{"compound": "the reaction AlH3(N(CH3)3)* → AlH2(N(CH3)3)* + H* on Al-terminated θ-CuAl2(001) precovered with 21.9 Cu per nm²", "system": "1.46 nm² cell", "method": "rev-vdW-DF2", "remark": "this method missed its lab check on clean surfaces' barriers; the layer has a lower arrangement that the search missed; the surface itself rearranges; counts from the reactant's rearranged layer; the layer is metastable", "energy of the activated complex relative to the reactant in the gas phase [eV]": -2.48, "difference in gas-referenced transition-state energy between the covered and clean surfaces (covered − clean) [eV]": -1.38}
{"compound": "gas-phase ligand exchange Rh(hfac)(CO)2 + Si2H6 → RhH(CO)2 + CF3C(O)CHC(CF3)OSiH2SiH3", "system": "hfac: hexafluoroacetylacetonate", "method": "r2SCAN-D4//ωB97X-D3(BJ)", "remark": "not checked against measurements", "relative enthalpy ΔH of the singlet TS in step 2 of 2 at 298 K (separated reactants as zero) [kJ mol⁻¹]": 114.5}
{"compound": "monoclinic HfO2", "space_group": "P21/c", "system": "Si on Hf's site next to interstitial Cu, charge -1, atom: Cu with 5 O at 2.04 to 2.42 Å, 1 Si at 2.16 Å and 3 Hf at 2.73 to 2.80 Å, part of the defect", "method": "r2SCAN", "net Bader charge on Cu in the ground state [e]": 0.39}
{"compound": "MoS₂ (N = 5) in the AbA–BaB–CbC–BcB–CbC stacking order", "system": "stacking listed bottom to top, anions in uppercase", "method": "optB86b-vdW", "remark": "not checked against measurements; this method probably binds layers somewhat too strongly", "binding energy per interface between layers [meV/Å²]": 25.31}
{"compound": "gas-phase protolysis SiH(N(CH3)2)3 + HI → SiI(N(CH3)2)3 + H2", "method": "ωB97M-V//ωB97X-D3(BJ)", "remark": "this method missed its lab check on activation energies; a far lower saddle may exist", "singlet TS enthalpy relative to isolated reactants (T = 298 K) [kJ mol⁻¹]": 108.5}
{"compound": "zincblende boron phosphide", "space_group": "#216", "system": "vacant B lattice site, net charge -3 e", "method": "PBEsol (partly with r2SCAN force constants) + T-matrix", "remark": "not checked against measurements; from a small supercell, whose images affect the defect strongly; a lower structure may have been missed; this charge state may not be the stable one", "lowest resonance frequency of phonon scattering from scattering phase shifts, sharp and broad resonances alike [THz]": 6.4}
{"compound": "AlGa₃P₄", "space_group": "#215", "system": "point defect Hᵢ, chemically ordered alloy", "method": "r2SCAN", "Q_Bader(H), q = +1 [e]": -0.55, "Q_Bader(H), q = -1 [e]": -0.70}
{"compound": "wurtzite zinc oxide", "space_group": "#186", "system": "point defect Os_Zn, spin state with total moment 1 μB for defect charge +3 and 0 μB for defect charge +2", "method": "HSE06 + one-dimensional multiphonon theory", "remark": "from an extrapolated curve; other routes probably dominate; the repulsion is overstated; such values missed their lab check badly, and real capture can be far faster", "hole capture cross section by direct multiphonon emission at 300 K for the defect in charge state +2 [cm²]": 2.4e-22, "hole capture cross section by direct multiphonon emission at 150 K for the defect in charge state +2 [cm²]": 6.6e-24, "hole capture cross section by direct multiphonon emission at 450 K for the defect in charge state +2 [cm²]": 1.2e-21, "hole trapping coefficient at 300 K via direct multiphonon emission, trap charge state +2 prior to capture [cm³/s]": 2.1e-15, "thermal activation energy of σ_p near 300 K, hole capture by the defect in charge state +2 [eV]": 0.11}
{"compound": "Ti (titanium)", "space_group": "#194", "system": "free-standing [101̄0] NW (diameter 0.59 nm), 8-atom repeat unit, axial transport at 300 K", "method": "r2SCAN", "remark": "not checked against measurements; partly reconstructed from the ideal cut; magnetic here, unlike the bulk, perhaps spuriously; a lower magnetic state may have been missed", "ballistic conductance [G₀]": 0.996, "ballistic conductance per unit cross-sectional area [×10¹⁵ S/m²]": 0.283, "area-normalized ballistic conductance relative to bulk": 0.477, "CRTA conductivity divided by the bulk value at identical τ": 0.304, "majority-spin ballistic conductance fraction G_maj/(G_maj + G_min) [%]": 50}
{"compound": "diffusive transport of silver along the Cu(111)/TiN(111) coincidence interface (TiN terminated by N)", "system": "domain-matched at 4:3 surface unit cells, 30° twist, TiN carrying strains of -2.4% and -2.4%", "method": "PBEsol", "remark": "the same calculation in r2SCAN missed its lab check; an idealized interface", "substitutional silver energy relative to the most stable silver state there [eV]": 0.00, "energy of the Ag_Cu–v_Cu pair above the most favourable Ag configuration there [eV]": 0.31}
{"compound": "Ir(111) with 0.25 ML of O in fcc hollows, (2×2)", "system": "band of the antisymmetric C-H stretch of CH2 bonded to C and Ir (one mode per cell) at the reacting site after the step Pt(MeCp)Me3 → C9H15Pt* + H* (Pt(MeCp)Me3 dissociates at a C-H bond of the ring's methyl), simulation cell of 1.0 nm²", "method": "r2SCAN+rVV10", "remark": "not checked against measurements; the product may have lower forms", "IR intensity per cell from the dynamic dipole normal to the surface [km/mol]": 0.3}
{"compound": "a-InGaZnO (In:Ga:Zn = 3:1:1)", "system": "pristine", "method": "r2SCAN ΔSCF", "remark": "such values missed their lab check; a learned potential made the glass", "change in the mean O 1s − In 3d binding-energy difference relative to crystalline In₂O₃, highest of 8 quenched samples [eV]": 0.05, "1-standard-deviation spread of the change in the mean oxygen 1s minus indium 3d binding energy difference over 8 quenched samples [eV]": 0.04, "shift of the mean BE(O 1s) − BE(Zn 2p) versus crystalline ZnO, averaged over 8 quenched samples [eV]": -0.44, "change in the mean O 1s − Zn 2p binding-energy difference relative to crystalline ZnO, lowest of 8 quenched samples [eV]": -0.53, "change in the mean O 1s − Zn 2p binding-energy difference relative to crystalline ZnO, highest of 8 quenched samples [eV]": -0.33, "1-standard-deviation spread of the change in the mean oxygen 1s minus zinc 2p binding energy difference over 8 quenched samples [eV]": 0.08}
{"compound": "Si₂CN₄ (silicon carbodiimide nitride)", "space_group": "#41", "system": "point defect Ru_Si", "method": "HSE06", "r_min(Ru–N), charge state q = -2 [angstrom]": 2.03, "off-center distance of the Ru dopant, charge state -2 [angstrom]": 0.50, "r_min(Ru–N), charge state q = -3 [angstrom]": 1.93, "off-center distance of the Ru dopant, charge state -3 [angstrom]": 0.81}
{"compound": "MoN (molybdenum mononitride)", "space_group": "#62", "system": "bound Ar–vacancy pair, with the vacancy on the N site,, Ar adjacent to 6 Mo and 8 N", "method": "RPBE on rescaled r2SCAN geometries", "remark": "not checked against measurements; the small cell strains the interstitial, raising its energy", "binding energy of interstitial argon to the vacancy excluding ZPE (positive for attraction) [eV]": 3.53, "zero-point-corrected vacancy binding energy E_bind of interstitial Ar (ZPE from r2SCAN, positive when binding is favorable) [eV]": 3.53}
{"compound": "amorphous InGaZnO₄ surface at a coverage of 6.9 OH per nm²", "system": "Zr atom (in C12H33N4Zr; bonded to 4 N, and to 2 O of the surface) of reacted Zr(NEtMe)4 (turned into C12H33N4Zr (with H from the slab, on Ga and O)), adsorbate coverage of 0.43 per nm²", "method": "PBEsol ΔSCF on r2SCAN+rVV10 geometries", "remark": "its lab check passed, but had no case like this; one small patch, and a learned potential made the glass; the surface is metastable, as it has a lower form; its calibration, in a metal, may not carry over; other products may be lower; less sure for a transition metal in a compound", "Zr 3d5/2 core-level binding energy (CLBE, from the surface's pre-adsorption vacuum level, aligned to one measured peak) [eV]": 185.02}
{"compound": "amorphous Ga-Zn oxide (Ga:Zn = 2:1)", "system": "O atom (neighbours Ga at 1.86 Å (which has 5 O), Ga at 1.87 Å (5 O), Zn at 1.93 Å (4 O); 3.87 Å from the defect) at an O vacancy holding one H (charge +1; as H on metal; the missing O was bonded to 3 Ga; nearest metals Ga at 1.6 Å, Ga at 2.2 Å, Ga at 2.7 Å, Zn at 3.2 Å and Ga at 3.5 Å)", "method": "HSE06 on r2SCAN geometries", "remark": "such values missed their lab check; a learned potential made the glass", "C_Q (e²qQ/h) of ¹⁷O [MHz]": 4.88, "quadrupolar asymmetry parameter η_Q": 0.40}